Within r2SCAN+rVV10, amorphous Zn33Ga30In23Al14 oxide (remark: a learned potential made the glass; this method failed its lab check; its conductivities tend to be low) is found to have a Allen-Feldman thermal conductivity at 300 K of 0.746 W/(m K) and a thermal diffusivity at 300 K of 0.296 mm²/s. Within r2SCAN+rVV10, a-C:H (45 at.% H, 2.090 g/cm3) (remark: a learned potential made the glass; the glass is under strong stress; this method failed its lab check; its conductivities tend to be low) is found to have a Allen-Feldman thermal conductivity at 300 K of 1.28 W/(m K) and a thermal diffusivity at 300 K of 0.651 mm²/s. Within r2SCAN+rVV10, amorphous Bi54La26Hf20 oxide (remark: a learned potential made the glass; this method failed its lab check; its conductivities tend to be low) is found to have a Allen-Feldman thermal conductivity at 300 K of 0.557 W/(m K) and a thermal diffusivity at 300 K of 0.275 mm²/s. a-B<sub>0.6</sub>N<sub>0.4</sub>:H (35 at.% H, 2.630 g/cm3) was studied in r2SCAN+rVV10 (remark: a learned potential made the glass; the glass is under strong stress; this method failed its lab check; its conductivities tend to be low), where its Allen-Feldman thermal conductivity at 300 K equals 1.81 W/(m K) and its thermal diffusivity at 300 K equals 0.752 mm²/s. a-SiC (atomic ratio Si:C = 44:56, 2.352 g/cm3) was studied in r2SCAN+rVV10 (remark: a learned potential made the glass; this method failed its lab check; its conductivities tend to be low), where its Allen-Feldman thermal conductivity at 300 K equals 1.08 W/(m K) and its thermal diffusivity at 300 K equals 0.592 mm²/s. a-AlZrTiO<sub>x</sub> (Al:Zr:Ti = 56:39:5) was studied in r2SCAN+rVV10 (remark: a learned potential made the glass; this method failed its lab check; its conductivities tend to be low), where its Allen-Feldman thermal conductivity at 300 K equals 1.13 W/(m K) and its thermal diffusivity at 300 K equals 0.455 mm²/s. Within r2SCAN+rVV10, amorphous titanium bismuth oxide (Bi/(Ti+Bi) = 0.15) (remark: a learned potential made the glass; this method failed its lab check; its conductivities tend to be low) is found to have a Allen-Feldman thermal conductivity at 300 K of 1.07 W/(m K) and a thermal diffusivity at 300 K of 0.415 mm²/s. Within r2SCAN+rVV10, a-PbBiTeO<sub>x</sub> (Pb:Bi:Te = 50:30:20) (remark: a learned potential made the glass; this method failed its lab check; its conductivities tend to be low) is found to have a Allen-Feldman thermal conductivity at 300 K of 0.341 W/(m K) and a thermal diffusivity at 300 K of 0.189 mm²/s.